Computed values

- La6Li6BiSb7 (R3): HSE06 hybrid DFT (remark: doubtful: it includes the strain energy of another functional's geometry) energy of mixing ΔE_mix (reference states: La3Li3Bi4 and La3Li3Sb4, both in space group I-43d) 0.937 meV per atom